Formula	System	Functional	Remark	ε(+2/+1) − E_VBM (monolayer WSe2) [eV]
O vacancy near the interface of amorphous HfO2 on monolayer WSe2	within a-HfO2, 3.5 Å beyond interface 2, first shell of 4 Hf	HISS	one site in one model; one charge is only metastable; not converged with the cell's size; a lower structure may be missing; the same calculation in HSE06 missed its lab check	2.56